{"compound": "CrPd₁₄Te", "space_group": "P4/mmm", "system": "neutral Te_Pd center (site 1 of 5), supercell of 32 atoms", "method": "DFT-PBEsol", "near-Fermi-level density of states (DOS, window half-width ≈ 0.4 eV) [states/eV per atom]": 1.101, "DOS spin polarization near E_F [%]": 18.60, "highest spin moment of any atom [Bohr magnetons]": 2.923}
{"compound": "ZrPtIn₅", "space_group": "P4/mmm", "system": "Cu_Pt center, 1/4 substitution", "method": "DFT-HSE06", "near-Fermi-level density of states (DOS, window half-width ≈ 0.4 eV) [states/eV per atom]": 0.386}
{"compound": "BaCrS₂", "space_group": "P4/nmm", "system": "Fe_Cr center, 1/8 substitution", "method": "vdW-DF-C09", "cell spin magnetic moment [Bohr magnetons]": 0.000, "highest spin moment of any atom [Bohr magnetons]": 3.571}
{"compound": "CeCoSb2", "space_group": "P4/nmm", "system": "(101) surface, 11.8 Å film", "method": "GAM", "remark": "doubtful: it includes the strain energy of another functional's geometry", "surface energy per unit area [J/m2]": 0.7}
{"compound": "Zr2GaC", "space_group": "R3m", "system": "Li substituting for Ga, 1 in 7", "method": "BEEF-vdW", "energy of substitution [eV]": 1.8}
{"compound": "MnSn4Te5", "space_group": "I4", "system": "(110) surface, 13.8 Å film", "method": "r2SCAN+rVV10", "remark": "not the ground state", "ionisation energy [eV]": 4.4}
{"compound": "(112̄0)-oriented KRuTeO₆ surface", "space_group": "P312", "system": "7.8-Å-thick slab", "method": "SevenNet-0 (machine-learned potential)", "remark": "not the ground state", "surface energy per unit area [J/m2]": 0.5}
{"compound": "HfAs", "space_group": "Cmcm", "system": "(001) surface, 4.4 Å film", "method": "DFT-PBEsol", "near-Fermi-level density of states (DOS, window half-width ≈ 0.2 eV) [states/eV per atom]": 0.569}
{"compound": "Cu₃Sn", "space_group": "P6₃/mmc", "system": "Na_Sn center, 1/6 substitution", "method": "DFT-r2SCAN", "length of lattice vector a [angstrom]": 5.521, "unit cell dimension c [angstrom]": 4.263, "average nearest-neighbor distance at the 12-coordinate dopant site [angstrom]": 2.796, "per-atom volume change ΔV/V_0 [%]": 0.216}
{"compound": "Ti₁₀PdSb₅", "space_group": "C2", "system": "neutral Ti_Sb center (next to 10 Ti), vs. pure elements, 32 atoms/cell", "method": "DFT-HSE06", "remark": "doubtful: it includes the strain energy of another functional's geometry", "ΔE_f [eV]": 2.3}
{"compound": "SrAuAs", "space_group": "P6̄m2", "system": "neutral Oᵢ center, supercell of 36 atoms", "method": "DFT-r2SCAN", "near-Fermi-level density of states (DOS, window half-width ≈ 0.4 eV) [states/eV per atom]": 0.102}
{"compound": "Y₈C₃Se₄O", "space_group": "R3̄m", "system": "neutral Seᵢ center, supercell of 32 atoms", "method": "DFT-PBEsol", "near-Fermi-level density of states (DOS, window half-width ≈ 0.4 eV) [states/eV per atom]": 0.177}
{"compound": "(100)-oriented Zr₂PtNi₂ surface", "space_group": "P4/mbm", "system": "10.3-Å-thick slab", "method": "DFT (LDA)", "calculated energy gap [eV]": 0.0}
{"compound": "(110)-oriented Zr₂NbIn surface", "space_group": "P4/mmm", "system": "9.9-Å-thick slab", "method": "DFT-HSE06", "work function φ [eV]": 4.4}
{"compound": "Pd₅Si", "space_group": "Cmcm", "system": "Al_Si center, 1/6 substitution", "method": "DFT-r2SCAN", "near-Fermi-level density of states (DOS, window half-width ≈ 0.4 eV) [states/eV per atom]": 0.660}
{"compound": "(100)-oriented LaS₂ surface", "space_group": "Pnma", "system": "12.1-Å-thick slab", "method": "DFT (LDA)", "remark": "doubtful: it includes the strain energy of another functional's geometry", "surface energy per unit area [J/m2]": 1.2}
{"compound": "Y₃Ru₂Au", "space_group": "P4/mmm", "method": "SevenNet-l3i5 (machine-learned potential)", "c44 [GPa]": 25.61, "ν_VRH": 0.378, "longitudinal acoustic velocity (polycrystalline average) [km/s]": 4.079, "shear sound speed (polycrystalline) [km/s]": 1.810, "Debye characteristic temperature from elastic data [K]": 219.5}
{"compound": "sillimanite (Al₂SiO₅)", "system": "As_O center (next to 1 Si), 1/20 substitution", "method": "DFT-r2SCAN", "cell spin magnetic moment [Bohr magnetons]": 1, "highest spin moment of any atom [Bohr magnetons]": 0.345}
{"compound": "GeP", "space_group": "R3m", "system": "atomically thin sheet, 1-layer-thick film", "method": "DFT-r2SCAN", "remark": "doubtful: it includes the strain energy of another functional's geometry", "enthalpy of formation [eV/atom]": 0.0}
{"compound": "InSb₂Te₂Se₂", "space_group": "P2/m", "method": "rev-vdW-DF2", "density ρ [g/cm^3]": 6.258, "mean distance to the closest neighbouring atom [angstrom]": 2.918, "length of lattice vector a [angstrom]": 7.245, "unit-cell parameter b [angstrom]": 4.234, "unit cell dimension c [angstrom]": 13.61, "conventional unit cell angle β [degrees]": 101.2}
{"compound": "(100)-oriented InAl₂NP₂ surface", "space_group": "I4̄m2", "system": "3.7-Å-thick slab", "method": "DFT-PBEsol", "ionisation energy [eV]": 4.8}
{"compound": "La₈GeTe₄S₃", "space_group": "R3̄m", "system": "neutral V_S center, vs. pure elements, 32 atoms/cell", "method": "DFT-r2SCAN", "ΔE_f [eV]": 5.5}
{"compound": "(100)-oriented CuSbSe surface", "space_group": "Pmn2₁", "system": "3.8-Å-thick slab", "method": "vdW-DF-cx", "EA [eV]": 4.2}
{"compound": "(001)-oriented KNaZnO₂ surface", "space_group": "C2/c", "system": "6.7-Å-thick slab", "method": "DFT-PBEsol", "surface energy per unit area [J/m2]": 0.5}
{"compound": "TiNb₂CN₂", "space_group": "I4/mmm", "method": "DFT-r2SCAN", "volume [Å^3/atom]": 11}
{"compound": "(110)-oriented InGaAsSb surface", "space_group": "P4mm", "system": "16.1-Å-thick slab", "method": "DFT-r2SCAN", "mean distance to the closest neighbouring atom [angstrom]": 2.625, "film thickness (nucleus to nucleus) [angstrom]": 14.45, "shortest interatomic distance [angstrom]": 2.541}
{"compound": "ScRhNi₄", "space_group": "F4̄3m", "system": "neutral Sc_Rh center, supercell of 24 atoms", "method": "DFT-r2SCAN", "mean outward displacement of first-shell atoms from the defect site [angstrom]": 0.032, "largest displacement magnitude among host-lattice atoms [angstrom]": 0.135}
{"compound": "Y₄P₂TeSe", "space_group": "C2/m", "method": "MS-PBEl", "calculated energy gap [eV]": 0.0}
{"compound": "CsNaCd2Sb2", "space_group": "P-3m1", "system": "(11-20) surface, 12.1 Å film", "method": "DFT-PBEsol", "calculated smallest valence-to-conduction band gap at the same k-point [eV]": 0.381}
{"compound": "Mg2AuAg", "space_group": "Fm-3m", "system": "(110) surface, 13.9 Å film", "method": "DFT-PBEsol", "calculated energy gap [eV]": 0.0}
{"compound": "CaPt2GaSi", "space_group": "P4/nmm", "system": "(100) surface, 6.2 Å film", "method": "TM", "remark": "doubtful: it includes the strain energy of another functional's geometry", "surface energy per unit area [J/m2]": 1.3}
{"compound": "(010)-oriented CaLa₂ZrO₆ surface", "space_group": "P2₁/c", "system": "12.0-Å-thick slab", "method": "DFT (LDA)", "EA [eV]": 2.4}